DFT results

At the HSEsol level, K2NiF4-type ZrBa2S4 shows a theoretical least direct gap of 1.41 eV.
At the r2SCAN level, Na2CdGe2Se6 (Cc) shows a theoretical least direct gap of 1.94 eV.
At the r2SCAN0 level, pyrochlore Ta2Sn2O7 (at the r²SCAN equilibrium geometry) shows a theoretical least direct gap of 3.30 eV.
As measured, CdTm2S4 (Fd-3m) has a band gap of 2.4 eV (spinel). At the HSE06 level, CdTm2S4 (Fd-3m) (remark: 4f levels left out) shows a theoretical least direct gap of 2.14 eV.
According to LC-ωPBE, MnPb2O4 (P-42_1c) (cell and ions relaxed in r2SCAN+U) has a theoretical least direct gap of 7.52 eV.
According to QSGW with the vertex, SbSeI (Pnma) (on the r2SCAN+rVV10 structure) has a theoretical least direct gap of 2.26 eV.
At the G0W0@r2SCAN level, SrSeO4 (P21/c) (on the r2SCAN structure) shows a theoretical least direct gap of 7.42 eV.
At the HSE06, corrected for spin-orbit coupling level, Pr2Te4O11 (C2/c) (remark: 4f levels left out) shows a theoretical least direct gap of 4.90 eV.
At the HSE06+D3 level, aragonite (CaCO3) shows a theoretical least direct gap of 6.26 eV.
In the lab, Bi2O3 (β, tetragonal, P-421c) shows a band gap of 2.58 eV. According to QSGW, alpha-Bi2O3 (P21/c) (on the r2SCAN structure) has a theoretical least direct gap of 4.59 eV.
Experimentally, Al14Ca12O33 (I-43d) has a band gap of 7.0 eV (stoichiometric insulating C12A7, approximate). According to AM05, Al14Ca12O33 (I-4) has a theoretical least direct gap of 2.24 eV.
At the CAM-B3LYP level, T′-CuNd2O4 (I4/mmm) (cell and ions relaxed in r2SCAN+U) (remark: 4f levels left out) shows a theoretical least direct gap of 5.83 eV.
At the r2SCANh level, antifluorite PbMg2 shows a theoretical least direct gap of 1.03 eV.
At the HSE06 level, α-Li3N shows a theoretical least direct gap of 2.26 eV.
According to PBE0, RbBO2 (R-3c) has a theoretical least direct gap of 6.34 eV.
At the r2SCAN+D4 level, Ga2CoO4 (Imma) shows a theoretical least direct gap of 0.87 eV.